Computed values

Within HSE06, CdMgSSe [R3m] is found to have a ΔHf of -1.1 eV atom⁻¹.